First-principles data

Within r2SCAN meta-GGA, V₂O (P3̄m1, no. 164) is found to have a mean atomic volume of 10.4 Å3/atom.
Within SevenNet-0 (machine-learned potential), β1-AlCu₃ (Fm3̄m, no. 225) (-1.5% isotropic strain within the (110) plane) is found to have a mean atomic volume of 12.2 Å3/atom.